Sr<sub>3</sub>CuPtO<sub>6</sub> [#15], (001) slab, outermost layer O, subsurface SrCu, from the bulk band edges by r²SCAN → ionization potential 4.11 eV
B2 YbZn by r²SCAN → states at Fermi level with spin-orbit coupling 1.59 per eV per atom
NaPr(SeO<sub>4</sub>)<sub>2</sub> [#2] by r2SCAN with HSE06 band edges (remark: only lower bounds) → n type limit below conduction band 2.05 eV
In<sub>4</sub>As<sub>3</sub>Se [#121], dilute Si solute by r2SCAN+rVV10 (remark: it replaces Se) → heat of solution at saturation -1.17 eV, change of volume -21.1 Å³ per solute atom
hexagonal La<sub>2</sub>O<sub>3</sub> [#164], O-site F by HSE → transition level above valence band (+1/-1) 5.02 eV, transition level below conduction band (+1/-1) 0.28 eV
BiZn<sub>2</sub>VO<sub>6</sub> [#2], Bi-on-Zn antisite, Wyckoff position 2i (0.28, 0.91, 0.59), at the chemical potential limit that most favours the defect by r2SCAN with HSE06 band edges (remark: further charges may be stable) → formation energy with Fermi level at valence band top (charge +3) -3.67 eV, formation energy with Fermi level at valence band top (charge +2) -2.87 eV, formation energy with Fermi level at valence band top (charge +1) -1.97 eV
In<sub>2</sub>S<sub>3</sub> [#36] by HSE → calculated layer band gap 2.86 eV
Zn<sub>2</sub>GeSiN<sub>4</sub> [#4], Zn vacancy, crystallographic site 2a located at 0.08, 0, 0.37 by DD-RSH-CAM (remark: further charges may be stable) → transition level above valence band (+4/+1) 0.52 eV, transition level below conduction band (+4/+1) 4.28 eV, transition level above valence band (+1/-1) 1.56 eV, transition level below conduction band (+1/-1) 3.24 eV, transition level above valence band (-1/-2) 2.20 eV, transition level below conduction band (-1/-2) 2.61 eV